DFT results

Within r2SCAN, an O atom (bonded to 4 In; 3.77 Å from the defect) at an O vacancy (charge +2; the missing O was bonded to 3 In; nearest metals In at 2.1 Å, In at 2.2 Å, In at 2.4 Å, In at 2.8 Å and In at 3.3 Å) in amorphous In2O3 (remark: not checked against measurements; a learned potential made the glass; without the cell's charged background, about 0.2 eV higher per unit of positive charge; with the core hole its sign may differ) is found to have an initial-state ΔBE(O 1s) vs. the O mean in the defect-free film of 0.93 eV and an initial-state O 1s core-level binding energy shift relative to the same atom in the defect-free structure of 0.19 eV. The band of the O-H stretch of weakly hydrogen-bonded OH bonded to B (one mode per cell) at the reacting site before the step B-O-H* + Hf(NMe2)4 → B-O-Hf(NMe2)3* + HNMe2 (earlier: BCl3 binds at O-H and loses Cl as HCl, then H2O replaces the grafted group's Cl with OH, releasing HCl (twice)) on α-cristobalite SiO2(101) surface with 4.9 single silanol groups per nm² (A_cell = 1.6 nm²) was studied in PBEsol (remark: not checked against measurements; rough, from few k-points), where its absolute IR intensity A per cell (E ∥ surface, both directions summed) equals 200 km/mol.